DFT results

When triclinic Ag2BaTe2 in P-1, No. 2 is calculated with r²SCAN+rVV10, the effective mass of holes at 23° to the ac-plane normal is 0.42 m₀, the m_h at 20° to [001] is 1.1 m₀ and the effective mass of holes at 15° to the a-axis is 1.1 m₀. When monoclinic W2Fe2Ca3O12 in Pm, No. 6 is calculated with r²SCAN+U, the hole mass along the b-axis is 1.8 m₀, the effective mass of holes at 9° to the a-axis is 4.9 m₀ and the effective mass of holes at 9° to the ab-plane normal is 12 m₀. When Ga2VMoO6 in C2/c is calculated with r²SCAN+U, the hole mass along the b-axis is 13 m₀, the hole effective mass at 15° from the normal to the bc plane is 17 m₀ and the m_h at 15° to [001] is 32 m₀. When Ni2PdF6 in P-31m is calculated with r²SCAN+U, the hole effective mass in the ab plane is 5.0 m₀ and the effective hole mass along the crystallographic c axis is 2.8 m₀. We ran r²SCAN+rVV10 on Ca2SnSe3 in P-3m1 and found that its hole effective mass in the ab plane is 0.66 m₀ and its effective hole mass along the crystallographic c axis is 0.28 m₀. We ran DFT-r2SCAN on monoclinic K3NaSe2O8 and found that its hole effective mass at 4° from the normal to the bc plane is 9.6 m₀, its hole mass along the b-axis is 16 m₀ and its m_h at 4° to [001] is 20 m₀. We ran r²SCAN+U on triclinic W3Bi17O33 in P1, No. 1 and found that its m_h* at 6° from [1−10] is 1.9 m₀, its m_h* at 12° from [111] is 10 m₀ and its m_h* at 10° from [11−1] is 24 m₀. When C22H16N2O in P1 is calculated with r²SCAN+rVV10, the m_h* at 7° from [01−1] is 12 m₀ and the m_h* at 9° from [011] is 34 m₀. We ran r²SCAN+U+rVV10 on KMgVCl6 in C2/c and found that its hole mass along the b-axis is 6.9 m₀, its m_h* at 5° from [101] is 18 m₀ and its effective mass of holes at 20° to the a-axis is 26 m₀. When monoclinic TmYO4H2 in Pm, No. 6 is calculated with DFT-r2SCAN, the effective hole mass parallel to a is 0.88 m₀, the hole mass along the b-axis is 1.4 m₀ and the effective mass of holes along c* is 19 m₀. We ran r²SCAN+rVV10 on C6H6O7 in P212121 and found that its effective hole mass parallel to a is 10 m₀, its hole mass along the b-axis is 12 m₀ and its effective hole mass along the crystallographic c axis is 40 m₀. When orthorhombic VMnNaO4 in Pnma, No. 62 is calculated with r²SCAN+U, the hole mass along the b-axis is 12 m₀ and the effective hole mass parallel to a is 37 m₀. We ran r²SCAN+U+rVV10 on Ti3SBr7 in P3m1 and found that its hole effective mass in the ab plane is 5.5 m₀ and its effective hole mass along the crystallographic c axis is 6.0 m₀. We ran r²SCAN+U on Fe2P2O7 in P-1 and found that its hole effective mass at 39° from the normal to the bc plane is 35 m₀ and its m_h at 38° to [001] is 48 m₀. When Tl2Pd3PtS6 in P-3m1 is calculated with DFT-r2SCAN, the hole effective mass in the ab plane is 0.96 m₀ and the effective hole mass along the crystallographic c axis is 0.55 m₀. We ran r²SCAN+rVV10 on NaSn(HPO4)F in Pnma and found that its hole mass along the b-axis is 0.54 m₀, its effective hole mass parallel to a is 1.6 m₀ and its effective hole mass along the crystallographic c axis is 50 m₀. We ran r²SCAN+rVV10 on monoclinic Cu2Ag2Cl5 in P21/m, No. 11 and found that its hole mass along the b-axis is 0.74 m₀, its effective mass of holes at 9° to the a-axis is 2.8 m₀ and its effective mass of holes at 9° to the ab-plane normal is 9.9 m₀. We ran DFT-r2SCAN on tetragonal Y2Sr3O6 in I4/mmm, No. 139 and found that its hole effective mass in the ab plane is 0.99 m₀. When trigonal V5Cs3O14 in P31m, No. 157 is calculated with DFT-r2SCAN, the hole effective mass in the ab plane is 2.4 m₀. When monoclinic YNaSi2O6 in P21/c, No. 14 is calculated with DFT-r2SCAN, the effective mass of holes at 15° to the a-axis is 3.9 m₀, the effective mass of holes at 15° to the ab-plane normal is 6.6 m₀ and the hole mass along the b-axis is 14 m₀. When monoclinic C13H16O4 in P21, No. 4 is calculated with r²SCAN+rVV10, the hole mass along the b-axis is 5.2 m₀ and the effective mass of holes at 26° to the a-axis is 23 m₀. When rhombohedral Rh3Na3GeO8 in R-3m, No. 166 is calculated with DFT-r2SCAN, the hole effective mass in the ab plane is 2.7 m₀ and the effective hole mass along the crystallographic c axis is 6.2 m₀. We ran r²SCAN+rVV10 on rhombohedral Y2Te3 in R-3, No. 148 and found that its hole effective mass in the ab plane is 0.34 m₀ and its effective hole mass along the crystallographic c axis is 1.1 m₀. We ran DFT-r2SCAN on monoclinic Sm2Si2O7 in P21/c, No. 14 and found that its effective mass of holes at 18° to the a-axis is 2.4 m₀, its effective mass of holes at 18° to the ab-plane normal is 5.9 m₀ and its hole mass along the b-axis is 7.1 m₀. When rhombohedral In2ScFeO6 in R3, No. 146 is calculated with r²SCAN+U, the hole effective mass in the ab plane is 6.2 m₀ and the effective hole mass along the crystallographic c axis is 5.4 m₀. We ran r²SCAN+U on monoclinic Ce2KCl6 in C2/c, No. 15 and found that its effective hole mass along the crystallographic c axis is 7.9 m₀. When trigonal Ga3Ca3SbSi2O14 in P321, No. 150 is calculated with DFT-r2SCAN, the hole effective mass in the ab plane is 12 m₀ and the effective hole mass along the crystallographic c axis is 7.2 m₀. We ran r²SCAN+rVV10 on C10H32CuN2O14P4 in P-1 and found that its m_h* at 17° from [1−1−1] is 46 m₀. When triclinic SrSbS2F in P-1, No. 2 is calculated with r²SCAN+rVV10, the effective mass of holes at 16° to the a-axis is 1.8 m₀, the hole effective mass at 16° from the b axis is 2.9 m₀ and the effective mass of holes along c* is 22 m₀. When C14H14N4S4 in C2/c is calculated with r²SCAN+rVV10, the m_h at 5° to [001] is 5.5 m₀ and the hole mass along the b-axis is 6.8 m₀. When monoclinic Ag2Gd2SeS3 in Cm, No. 8 is calculated with DFT-r2SCAN, the m_h* at 20° from [101] is 0.65 m₀, the hole mass along the b-axis is 0.71 m₀ and the m_h* at 23° from [10−1] is 0.72 m₀. We ran r²SCAN+U on orthorhombic AlMnFrF6 in Imma, No. 74 and found that its hole mass along the b-axis is 18 m₀.